Simulation summary

With r2SCAN+rVV10, we obtain for monoclinic K3Dy2HoS6 [C2/m, monoclinic] an electrons per atom (filled shells, K 3p) of 6.0, a band centre from the valence band top (filled shells, K 3p) of -12.75 eV, an electrons per atom (filled shells, Dy 5d) of 1.8, an electrons per atom (filled shells, Ho 5d) of 1.8, an electrons per atom (filled shells, S 3p) of 4.9 and a band centre from the valence band top (filled shells, S 3p) of -1.48 eV.